Ru(0001), with a full layer of H in fcc hollows, N atom (in C8H25N4Ti, which has no bond to the surface; bonded to 2 C and Ti; one of 3 alike) of reacted Ti(NMe2)4 (turned into C8H25N4Ti (with H from the slab, with no bond to the surface)), coverage 0.99 per nm² | r2SCAN ΔSCF on r2SCAN+rVV10 geometries (remark: not checked against measurements; other products may be lower) | initial-state part of the N 1s shift (relative to N bonded to 2 C and Ti in gaseous Ti(NMe2)4, after adding the adsorbate-free surface's work function) 2.96 eV
TiN(111) with a complete O monolayer at the would-be N positions and 1/3 ML of H bound to O, N atom (in C8H27MoN4; bonded to 2 C and Mo) of reacted Mo(NMe2)4 (turned into C8H27MoN4 (with H3 from the slab, on O)), adsorption density 1.08 nm⁻² | r2SCAN ΔSCF on r2SCAN+rVV10 geometries (remark: its lab check passed, but had no case like this; an idealized termination; other products may be lower) | initial-state part of the N 1s shift (relative to the substrate's own line) 0.70 eV